1. Ag(001) on W2C(111) (ζ-Fe2N structure): r²SCAN+rVV10 work of separation 2.35 J/m², work of adhesion (at most twice the metal's surface energy) 2.35 J/m², contact angle 36 degrees, spacing 1.82 Å
2. Cu(111) on NbSi2(11−21) (C40 structure): r²SCAN+rVV10 work of separation 3.16 J/m², work of adhesion (at most twice the metal's surface energy) 3.16 J/m², contact angle 45 degrees, spacing 1.85 Å
3. Ge₂Sb₂Te₅ (0001) [P3̄m1] on KPrS₂ (0001) [R3̄m]: r²SCAN+rVV10 work of separation 0.23 J/m², shortest distance across 3.65 Å, interface dipole 1.53 eV
4. PtTe (0001) [R3̄m] on MgCu₂ (110) [Fd3̄m]: r²SCAN+rVV10 work of separation 1.69 J/m², shortest distance across 2.52 Å, contact potential 0.63 eV
5. Pt(111) on ScPO4(100) (zircon structure): r²SCAN+rVV10 (remark: this method failed a lab check: a work of adhesion's change between two substrates) work of separation 0.70 J/m², work of adhesion (at most twice the metal's surface energy) 0.70 J/m², contact angle 132 degrees
6. InGaP₂ (112) [P4̄m2] [zincblende (110)] on HgCdTe₂ (100) [P4̄m2] [zincblende (110)]: r²SCAN+rVV10 work of separation 0.57 J/m², shortest distance across 2.47 Å, interface dipole 0.25 eV
7. Pt (100) [Fm3̄m] on SrO₂ (001) [I4/mmm]: r²SCAN+rVV10 (remark: this method failed a lab check: work of separation) work of separation 1.15 J/m²
8. YH₂ (111) [Fm3̄m] on Nb₂AlC (0001) [P6₃/mmc]: r²SCAN+rVV10 work of separation 2.49 J/m², shortest distance across 1.99 Å, contact potential -1.82 eV